DFT results

formula; system; theory; remark; ¹¹⁵In NMR quadrupolar coupling parameter C_Q [MHz]; quadrupole asymmetry parameter η
low-density non-crystalline InGaZnO₄ (mass density 5.24 g/cm³); "In atom (bonded to 5 O; 3.61 Å from the defect) at interstitial H (charge +1; as a hydroxyl; nearest metals Ga at 2.5 Å, Zn at 2.5 Å, Zn at 2.9 Å, In at 3.1 Å and In at 3.4 Å)"; r2SCAN meta-GGA; "such values missed their lab check, which had only other elements; a learned potential made the glass"; -219; 0.81